Ca2MgSe3 in Immm by WC (remark: doubtful) -> mean electron mass 0.41 electron masses
CsLaO$_{2}$ in R3m by DFT (PBEsol) -> mean electron mass 0.56 electron masses
Ca2Sb2O7 in C2/m by r2SCAN+D3(BJ) -> mean electron mass 0.49 electron masses